First-principles data

According to EV93, the (11-20) surface of Mg2Zn3SSe4 (R3m) (film thickness 6.0 Å) has an E_vac − E_VBM of 5.51 eV.
At the PBEsol level, Mg2Zr2PdPt3 (Imm2) shows a V/N of 17.5 Å3/atom.
At the SevenNet-0 (machine-learned potential) level, Cu2ZnSiS2Te2 (Fmm2) shows a V/N of 22.6 Å3/atom.
At the BEEF-vdW level, YGa3 (R-3m) shows an electronic density of states near the Fermi level (within about 0.4 eV) of 0.322 states/eV per atom.
According to r2SCAN, neutral V(W) in ordered TaW0.5Mo0.5 (Fm-3m) (periodic cell with 32 atoms) has an electronic density of states near the Fermi level (within about 0.4 eV) of 0.763 states/eV per atom.
At the HSE06 level, the (100) surface of ordered CdS0.6Se0.4 (Imm2) (film thickness 8.4 Å) shows a surface energy γ of 0.35 J m⁻².
At the r2SCAN level, the (100) surface of CaNi2SiAs (I4mm) (film thickness 4.0 Å) shows a surface energy γ of 1.21 J m⁻².
According to HSE06, the (11-20) surface of LaPdAuAg (R3m) (film thickness 6.9 Å) (remark: doubtful: it includes the strain energy of another functional's geometry) has a surface energy γ of 0.94 J m⁻².
According to TM, TiTaNbMo6 (P312) has a V/N of 16.0 Å3/atom.
According to HISS, Nb3Hg2 (I4/mmm) has a V/N of 18.9 Å3/atom.
At the r2SCAN+D3(BJ)-ATM level, the (010) surface of ordered Cs0.4Li0.6I (C2/m) (film thickness 9.3 Å) shows a calculated VBM–CBM gap of 4.50 eV.
At the HSE06 level, Pb(In) (site 2 of 2) in ordered In0.4Al0.6N (R3m) (substitution level 1/6) shows a calculated largest spacing between adjacent energy levels near the Fermi level of 1.311 eV and a calculated electronic gap between occupied and empty levels of 0.000 eV.
At the r2SCAN level, Ag4SnSiS2Te4 (Cm) (remark: doubtful: the gap is so narrow that the bands may be inverted) shows a directionally averaged hole effective mass (harmonic mean) of 0.871 m₀.
At the r2SCAN+SOC level, rhombohedral barium bismuthate (R-3) (remark: doubtful) shows a calculated largest spacing between adjacent energy levels near the Fermi level of 0.689 eV.
At the PBEsol level, a (001) film of Pb3S2Br2 (about 8 Å thick (on the ordered crystal's own axes)) shows a cell parameter a of 4.172 Å, a b of 13.81 Å, a mean nearest-neighbour distance of 2.809 Å and a thickness between the outermost atoms of 5.475 Å.
According to r2SCAN+rVV10, Lu3TeSe2H3 (R32) (remark: doubtful: it includes the strain energy of another functional's geometry) has a formation energy of -1.45 eV atom⁻¹.
At the mBEEF level, Al substituting for Ga in Ca4GaP (P4/mmm) (25% Al) shows an electronic density of states near the Fermi level (within about 0.4 eV) of 0.379 states/eV per atom.
At the r2SCAN level, WRu2Ir (Cmcm) shows a V/N of 14.1 Å3/atom.
At the PBEsol level, the (101) surface of ZrMnGe2 (P4/nmm) (film thickness 10.4 Å) shows a work function Φ of 4.77 eV.
At the GAM level, Ca4Po3Te (Pm-3m) shows a V/N of 36.8 Å3/atom.
At the MS-PBEl level, the (110) surface of Ta5Ru (P4/mmm) (film thickness 4.5 Å) shows a work function Φ of 4.38 eV.
At the LDA level, Ir3Co11 (P-6m2) shows an electronic density of states near the Fermi level (within about 0.4 eV) of 1.313 states/eV per atom, a spin polarisation near the Fermi level of -12.82 % and a max. atomic spin moment ms of 1.570 μ_B.
According to PBEsol, AuAgCuIn (P3m1) has a K0 of 111 GPa.
According to BEEF-vdW, the (110) surface of MoRuAl (I4mm) (film thickness 6.2 Å) has an electronic density of states near the Fermi level (within about 0.2 eV) of 0.671 states/eV per atom.